{"formula": "Heusler InZrAu2", "case": "after r2SCAN structural relaxation", "xc": "GGA-PBEsol", "mean Fermi velocity [×10⁵ m/s]": 7.86}
{"formula": "NaCl-type indium monotelluride", "case": "after r2SCAN structural relaxation", "xc": "GGA-PBEsol", "remark": "without dispersion, so weakly bound layers or chains may lie too far apart", "mean Fermi velocity [×10⁵ m/s]": 10.8}
{"formula": "tetragonal Rh4Ba3Ge16", "sg": "I4/mmm", "case": "after r2SCAN structural relaxation", "xc": "r2SCAN meta-GGA", "mean Fermi velocity [×10⁵ m/s]": 4.29}
{"formula": "hexagonal Ga3Pd2La", "sg": "P6/mmm", "case": "after r2SCAN structural relaxation", "xc": "r²SCAN with spin–orbit coupling", "mean Fermi velocity [×10⁵ m/s]": 8.12}